With mBJ, we obtain for InGa4As5 (Imm2) (+2% biaxial strain in the (001) plane) a calculated minimum direct band gap of 0.686 eV. In experiments on Ga0.8In0.2As (alloy, F-43m), the band gap is 1.13 eV (film, 300 K, direct, epitaxial single crystal on (100) GaAs, n = 1e17 to 1e18 cm-3, electroreflectance). With PET-OMat-S (machine-learned potential), we obtain for cubic LiRhAl2 (#225) (+1% biaxial strain parallel to (001)) a strain-induced change in total energy of 0.786 meV atom⁻¹ and an avg. in-plane stress (+ = tension) of 0.978 GPa.